SiAs4S7 (P-3m1) | Meep, on r2SCAN with the gap of HSE06 | polarization extinction ratio (PER) of the wire grid at 193 nm 12.0 dB | transmittance of the wire-grid polariser at a wavelength of 193 nm 27 %
Ag2MnSiSe4 (Pmn21), (010) surface | r2SCAN | surface energy σ 0.17 J/m^2
Ba3P4 (Fdd2) | r2SCAN | net magnetization 0.00 μB per atom
Cd₂Sn₂SbP₃ (No. 5), (010)-oriented surface | r2SCAN | surface energy σ 0.63 J/m^2
CuGa₅Te₈ (No. 111), temperature: 600, bands: hse06, carriers: holes, doping: 19 | strained cells' levels (r2SCAN, without spin-orbit coupling) | deformation potential constant for holes 1.9 eV
Ni3Te4 (C2/m) | r2SCAN | V/N 20.4 Å3/atom
Cu3ScSe3 (R-3) | r2SCAN | electronic dielectric constant 11.97 | lowest optical phonon frequency at Γ 58 1/cm | wavenumber of the highest vibrational mode at the Brillouin zone center with TO–LO splitting 265 1/cm | average polar-mode frequency ⟨ω⟩ 156 1/cm
Li₃Nb₇O₁₉ (No. 176) | r2SCANh | calculated min. direct gap 3.64 eV | calculated energy gap including spin-orbit interaction 3.40 eV | theoretical density 4.85 g cm⁻³ | decomposition energy (negative if stable) 85 meV atom⁻¹